Q: What does HSE06 at r2SCAN's lattice give for a vacancy–H defect pair (V(Al)–Hᵢ) in theta-aluminum(III) oxide (charge -1, Cs symmetry, local vibrational mode: the only one, mainly a stretch of O-H)?
A: The harmonic vibrational wavenumber is 3693 cm⁻¹.